First-principles data

CCSD(T)//ωB97X-D3(BJ) predicts that the gas-phase dissociative ionization e⁻ + SiMe(NCO) → Si(NCO) + CH3⁺ + 2 e⁻ (remark: not checked against measurements) has a thermochemical threshold energy at 0 K of 12.93 eV.
ωB97M-V//ωB97X-D3(BJ) gives the gas-phase ion-pair formation e⁻ + GaH3(NHMe2) → GaH3⁻ + HNMe2⁺ + e⁻ (remark: not checked against measurements) a thermochemical threshold energy at 0 K of 8.97 eV.
B2GP-PLYP-D3(BJ)//ωB97X-D3(BJ) gives the gas-phase dissociative electron attachment e⁻ + VO2Cl → VO2⁻ + Cl (remark: not checked against measurements) a thermochemical threshold energy at 0 K of 3.06 eV.
r2SCAN-D4//ωB97X-D3(BJ) gives the gas-phase ion-pair formation e⁻ + Ti(NCO)(OMe)3 → Ti(NCO)(OMe)2⁺ + OCH3⁻ + e⁻ (remark: not checked against measurements) a thermochemical threshold energy at 0 K of 9.67 eV.
PBE0-D3(BJ)//ωB97X-D3(BJ) predicts that the gas-phase dissociative ionization e⁻ + PdCp → Pd⁺ + Cp + 2 e⁻ (remark: not checked against measurements; a structure keeps a stray imaginary mode) has a thermochemical threshold energy at 0 K of 10.15 eV.
PBE0-D3(BJ)//ωB97X-D3(BJ) gives the polar dissociation of an isolated Ir(O)H molecule to IrO⁺ and H⁻ by electron impact (remark: not checked against measurements) a thermochemical threshold energy at 0 K of 11.70 eV.
ωB97M-V//ωB97X-D3(BJ) predicts that the gas-phase ion-pair formation e⁻ + YH(vinyl)2 → Y(vinyl)2⁺ + H⁻ + e⁻ (remark: not checked against measurements) has a thermochemical threshold energy at 0 K of 7.70 eV.
r2SCAN-D4//ωB97X-D3(BJ) predicts that the gas-phase dissociative electron attachment e⁻ + GeMe3I → GeMe3⁻ + I (remark: not checked against measurements) has a thermochemical threshold energy at 0 K of 2.01 eV.
PBE0-D3(BJ)//ωB97X-D3(BJ) predicts that the polar dissociation of an isolated FCN molecule to CF⁻ and N⁺ by electron impact (parent molecule: cyanogen fluoride) (remark: not checked against measurements) has a thermochemical threshold energy at 0 K of 21.39 eV.
CCSD(T)//ωB97X-D3(BJ) predicts that dissociative ionization of gaseous Si(SiCl3)Cl into Si(SiCl3) + Cl⁺ + 2 e⁻ by electron impact (remark: not checked against measurements) has a thermochemical threshold energy at 0 K of 17.10 eV.
PBE0-D3(BJ)//ωB97X-D3(BJ) gives dissociative ionization of gaseous IrHCl3 into IrHCl2 + Cl⁺ + 2 e⁻ by electron impact (remark: not checked against measurements) a thermochemical threshold energy at 0 K of 15.43 eV.
PBE0-D3(BJ)//ωB97X-D3(BJ) gives the gas-phase DI channel e⁻ + BH(OH) → 2e⁻ + B(OH)⁺ + H (remark: not checked against measurements) a thermochemical threshold energy at 0 K of 11.99 eV.
PBE0-D3(BJ)//ωB97X-D3(BJ) gives gas-phase negative ion formation via e⁻ + ScCl3(NH3) → ScCl2(NH3) + Cl⁻ (remark: not checked against measurements) a thermochemical threshold energy at 0 K of 1.71 eV.
ωB97M-V//ωB97X-D3(BJ) predicts that dissociative ionization of gaseous SiHFClBr into SiHFCl + Br⁺ + 2 e⁻ by electron impact (remark: not checked against measurements) has a thermochemical threshold energy at 0 K of 15.80 eV.
B2GP-PLYP-D3(BJ)//ωB97X-D3(BJ) gives the gas-phase dissociative electron attachment e⁻ + Cu(acac)(CO) → Cu(CO)⁻ (as loosely held pieces) + acac (acac: acetylacetonato) (remark: not checked against measurements; a ground state's spin is unsure) a thermochemical threshold energy at 0 K of 4.13 eV.
r2SCAN-D4//ωB97X-D3(BJ) gives the ion-pair process e⁻ + MoBr(CO)2 → [MoBr(CO)]⁻ + [CO]⁺ + e⁻ (gas phase) (remark: not checked against measurements; a ground state's spin is unsure) a thermochemical threshold energy at 0 K of 13.81 eV.
B2GP-PLYP-D3(BJ)//ωB97X-D3(BJ) predicts that gas-phase negative ion formation via e⁻ + IF6 → IF5 + F⁻ (remark: not checked against measurements) has a thermochemical threshold energy at 0 K of -2.41 eV.
ωB97M-V//ωB97X-D3(BJ) gives dissociative ionization of gaseous CrO2Cl(NH2) into CrOCl(NH2) + O⁺ + 2 e⁻ by electron impact (remark: not checked against measurements; unsure, as CCSD(T) disagrees; the double hybrid and the other functionals disagree) a thermochemical threshold energy at 0 K of 17.69 eV.
ωB97M-V//ωB97X-D3(BJ) predicts that the gas-phase dissociative ionization e⁻ + SnH(OMe) → Sn(OMe)⁺ + H + 2 e⁻ (remark: not checked against measurements) has a thermochemical threshold energy at 0 K of 9.09 eV.
ωB97M-V//ωB97X-D3(BJ) predicts that the gas-phase dissociative electron attachment e⁻ + GeMe3(OiPr) → GeMe3 + OiPr⁻ (remark: not checked against measurements) has a thermochemical threshold energy at 0 K of 2.33 eV.
r2SCAN-D4//ωB97X-D3(BJ) gives the gas-phase dissociative electron attachment e⁻ + RuOI → RuI⁻ + O (remark: not checked against measurements; a ground state's spin is unsure) a thermochemical threshold energy at 0 K of 3.55 eV.
B2GP-PLYP-D3(BJ)//ωB97X-D3(BJ) gives the gas-phase DEA reaction TiF4 + e⁻ → TiF3⁻ + F (remark: not checked against measurements) a thermochemical threshold energy at 0 K of 4.79 eV.
PBE0-D3(BJ)//ωB97X-D3(BJ) predicts that the gas-phase dissociative electron attachment e⁻ + MoCl3(NCMe)2 → MoCl2(NCMe)2⁻ + Cl (NCMe: acetonitrile) (remark: not checked against measurements; a ground state's spin is unsure) has a thermochemical threshold energy at 0 K of 2.92 eV.
CCSD(T)//ωB97X-D3(BJ) predicts that the gas-phase DEA reaction ZrClBr + e⁻ → ZrCl⁻ + Br (remark: not checked against measurements) has a thermochemical threshold energy at 0 K of 3.49 eV.